Formula & Symmetry & System & Method & Remark & Result \\
\hline
Ti$_2$Mo$_2$CN & I$\bar{4}$m2 & +2.4% biaxial strain in the (100) plane & PW91 & - & computed band gap 0.00 eV \\
BiIn2SbTe6 & - & sheet, +2% uniaxial strain along a shortest lattice vector, other dimensions held & DFT-PBE & doubtful & E$_{vac}$ − E$_{VBM}$ 5.22 eV \\